| crystal | space group | case | functional | energy of formation [eV] |
|---|---|---|---|---|
| trigonal SnGe14C | #156 | neutral interstitial carbon, 48-atom cell, from the pure elements | r2SCAN meta-GGA | -0.10 |